First-principles data

| Crystal | Symmetry | Functional | Result |
|---|---|---|---|
| monoclinic sodium lithium protactinium sulfide (Na2Li2PaS4) | C2/m, monoclinic | r2SCAN | volume 21.8 Å3/atom |
| tetragonal intermetallic Sc12RuAl3 | P4/mmm, tetragonal | r2SCAN | ρλ along the worst axis 34.7 ×10⁻¹⁶ Ω m²; spin polarization of the current 14 % |
| Y2AlSe | Cmcm | r2SCAN | reflectivity (450 nm) 31 %; reflectivity (550 nm) 41 %; reflectivity (633 nm) 44 %; reflectivity (650 nm) 44 % |
| hexagonal hafnium thallium carbide (Hf2TlC) | P63/mmc, hexagonal | r2SCAN | Hf 5d partial density of states at the Fermi level per eV per Hf atom 0.36; Tl 6s partial density of states at the Fermi level per eV per Tl atom 0.031; Tl 6p partial density of states at the Fermi level per eV per Tl atom 0.12; C 2p partial density of states at the Fermi level per eV per C atom 0.031 |
| triclinic BCsO8P2Zn | P-1, triclinic | r2SCAN | number of 3p electrons per phosphorus atom in filled states 1.1; centre of gravity of the occupied P 3p states with respect to the top of the valence band -5.28 eV; number of 2p electrons per oxygen atom in filled states 5.1; centre of gravity of the occupied O 2p states with respect to the top of the valence band -2.86 eV |
| triclinic C14H18Cu2N2O14 | P-1, triclinic | r2SCAN+rVV10 | C24 11.1 GPa; C25 9.5 GPa; C26 13.6 GPa; C34 9.9 GPa; C35 8.6 GPa; C36 6.8 GPa |
| monoclinic CuO12P3V2 | C2, monoclinic | r2SCAN+U | fractional change in magnetic moment per fractional change in volume -0.24; bulk modulus 137 GPa |
| monoclinic RbInF4·2H2O | C2/c, monoclinic | r2SCAN | effective hole mass along a direction tilted 15° from the normal to the b–c plane 4.5 m_0; valence-band hole effective mass at an angle of 15° to c 16 m_0; hole eff. mass (b direction) 19 m_0 |
| monoclinic yttrium nickel rhodium oxide (Y2NiRhO6) | C2/m, monoclinic | HSE06 | calculated band gap 1.54 eV |
| tetragonal sodium palladium hydride (NaPdH2) | P4/mmm, tetragonal | r2SCAN | real part of the dielectric function at 633 nm -2.1; imaginary part of the dielectric function at 633 nm 7.8 |
| tetragonal ClNiO3Sr2 | P4/nmm, tetragonal | r2SCAN+U | Ni local moment 1.20 μB |
| cubic intermetallic Mo3Mn | Pm-3n, cubic | r2SCAN | plasma frequency ωp 2.46 eV; rms Fermi velocity ⟨v_F²⟩^(1/2) 1.97 ×10⁵ m/s; ρ·λ 18.4 ×10⁻¹⁶ Ω m² |
| tetragonal nickel rhodium arsenide (NiRhAs) | P4/nmm, tetragonal | r2SCAN | average interband dielectric loss factor ε″ over the 800–2500 nm band 26 |
| SrLaPd2Ge4 | Amm2 | r2SCAN | shear modulus μ 35.6 GPa; modulus of elasticity in tension 93.5 GPa; Poisson coefficient 0.32; theoretical density 7.07 g cm⁻³; bulk modulus 83.4 GPa; Ranganathan–Ostoja-Starzewski anisotropy index 0.25 |
| MnNi15Al4 | P4/mmm | r2SCAN | plasma frequency ωp 3.61 eV; rms Fermi velocity ⟨v_F²⟩^(1/2) 3.29 ×10⁵ m/s; ρ·λ 13.9 ×10⁻¹⁶ Ω m²; lowest plasma frequency ωp 2.83 eV; plasma frequency along the direction where it is highest 3.94 eV; ρλ along the most favorable axis 11.7 ×10⁻¹⁶ Ω m² |
| triclinic silver indium fluoride (Ag4InF7) | P-1, triclinic | r2SCAN shifted to the HSE06 gap | static refractive index n(0) 1.81; electronic contribution to the dielectric constant 3.27; refractive index n (λ = 589 nm) 1.90; zero-frequency electronic birefringence Δn(0) 0.060; double refraction for 589 nm light 0.149; photon energy hν at the 1 per micron onset of direct absorption 2.25 eV |